Simulation summary

Crystal	System	Method	Remark	Result
a-InGaZnO$_4$ (low density, 4.75 g/cc)	Zn atom (neighbours O at 1.84, 1.90 and 1.95 Å; nearest metal In at 2.89 Å; 2.28 Å from the defect) at an O vacancy (charge +2; the missing O was bonded to 1 In, 1 Ga and 1 Zn; nearest metals Zn at 2.3 Å, In at 3.3 Å, Ga at 3.3 Å and In at 3.6 Å)	HSE06 ΔSCF on r²SCAN geometries	not checked against measurements; a learned potential made the glass; without the cell's charged background, about 0.2 eV higher per unit of positive charge	core-level Zn 2p binding-energy shift (relative to its element's mean in the defect-free film) 0.70 eV
an O vacancy near the interface of SiO2 on the polar faces of 4H-SiC	3.1 Å into the amorphous SiO2 from interface 1, the Si face, (0001), of 4H-SiC against SiO2, at a site bonded to 2 Si	DFT-r2SCAN	one site in one model; one charge is only metastable; the same calculation in HSE06 missed its lab check	transition level above valence band of 4H-SiC (+1/0) -0.31 eV